Simulation summary

| Crystal | System | Method | Remark | Result |
|---|---|---|---|---|
| free-standing HfO₂ slab (parent phase: polar orthorhombic Pca21, orientation: (101), cation layers: 8) | bare surfaces, in-plane lattice vectors optimized, as-cleaved areas, polar c-axis, faces assigned from the as-cleaved polarization | r²SCAN+rVV10 | not checked against measurements; the film left that phase as it relaxed, and what it became depends on the search; the k-mesh can miss a band edge | ionization potential E_vac − E_VBM at the positively polarized surface 7.15 eV; ionization energy of the negative polar surface 7.16 eV; EA of the positively polarized surface 2.51 eV; electron affinity of the negative polar surface 2.51 eV; calculated band gap (counting any surface states) 4.64 eV |
| m-ZrO₂ (001) slab in vacuum (P21/c, 2 cation layers) | F substituted for O at 2 F per O, 2 O replaced per 27 Å² on each face | HSE06 on r²SCAN+rVV10 geometries | this method missed its lab check; the k-mesh can miss a band edge | E_vac − E_VBM(bulk) averaged over both surfaces 10.57 eV |